DFT results

reaction MoO2(acac)2(g) + 7/4 BH3(g) → Mo(s) + 7/4 BH2OC(CH3)(CHC(CH3)(O))(g) + 5/4 CO2(g) + 7/4 H2(g), acac: acetylacetonate by rev-vdW-DF2 (remark: this method missed its lab check, putting depositions too far uphill) -> electronic reaction energy -1.57 eV, reaction free energy with each gas at 1 bar (200 °C) -2.84 eV, reaction free energy with each gas at 1 bar (300 °C) -3.07 eV, reaction free energy with each gas at 1 bar (400 °C) -3.31 eV
reaction Rh(C2H4)2(acac)(g) + 14 HCOOH(g) → Rh(s) + 23 CO(g) + 29/2 H2(g) + 7 H2O(g), acac: acetylacetonate by RPBE//rev-vdW-DF2 (remark: this method missed its lab check, putting depositions too far uphill) -> electronic reaction energy 21.35 eV, reaction free energy with each gas at 1 bar (200 °C) -2.66 eV, reaction free energy with each gas at 1 bar (300 °C) -6.78 eV, reaction free energy with each gas at 1 bar (400 °C) -10.91 eV
the reaction Ru(acac)2(CO)2(g) + 6 NH3(g) → Ru(s) + 6 HCN(g) + 6 CO(g) + 13 H2(g), acac: acetylacetonate by RPBE//rev-vdW-DF2 (remark: this method missed its lab check, putting depositions too far uphill) -> electronic reaction energy 19.05 eV, reaction free energy with each gas at 1 bar (200 °C) 3.77 eV, reaction free energy with each gas at 1 bar (300 °C) 1.29 eV, reaction free energy with each gas at 1 bar (400 °C) -1.22 eV